Computed values

formula, space group, functional, result
TiRh3Ge2, P63/mmc, r2SCAN meta-GGA, interband ε2 at 0.5 eV 23; interband ε2 at 0.75 eV 25; interband ε2 at 1 eV 29; interband ε2 at 1.25 eV 25; interband ε2 at 1.5 eV 21; interband ε2 at 2 eV 27
LaMg4Cu2, P42/mnm, r2SCAN meta-GGA, interband ε2 at 3 eV 7.7; interband ε2 at 5 eV 4.1
SrLa2Zn9, R-3m, r2SCAN meta-GGA, interband ε2 at 0.5 eV 113; interband ε2 at 0.75 eV 65; interband ε2 at 1 eV 49; interband ε2 at 1.25 eV 36; interband ε2 at 1.5 eV 25; interband ε2 at 2 eV 20
Ti2Ni9As, P4/mmm, r2SCAN meta-GGA, interband ε2 at 3 eV 20; interband ε2 at 5 eV 7.4
Pd4AgAu4, I4/mmm, r2SCAN meta-GGA, interband ε2 at 0.5 eV 33; interband ε2 at 0.75 eV 29; interband ε2 at 1 eV 28; interband ε2 at 1.25 eV 26; interband ε2 at 1.5 eV 23; interband ε2 at 2 eV 16
YNiGa2Al4, P4/mmm, r2SCAN meta-GGA, interband ε2 at 0.5 eV 38; interband ε2 at 0.75 eV 39; interband ε2 at 1 eV 36; interband ε2 at 1.25 eV 28; interband ε2 at 1.5 eV 24; interband ε2 at 2 eV 22
Y2Rh2Zn, C2/c, r2SCAN meta-GGA, interband ε2 at 0.5 eV 60; interband ε2 at 0.75 eV 41; interband ε2 at 1 eV 35; interband ε2 at 1.25 eV 26; interband ε2 at 1.5 eV 22; interband ε2 at 2 eV 19
Pd6SbAs2, C2/m, r2SCAN meta-GGA, interband ε2 at 3 eV 11; interband ε2 at 5 eV 7.4